{"compound": "perovskite BaTiO3 with 6 Ca for Ba in 8 formula units", "system": "one quasi-random cell, stress-free", "method": "DFT-LDA", "remark": "not checked against measurements; the perovskite cell's tilts and polarity may come from its cation order", "energy relative to 0.25 perovskite BaTiO3 + 0.75 perovskite CaTiO3 [meV per formula unit]": 128.1}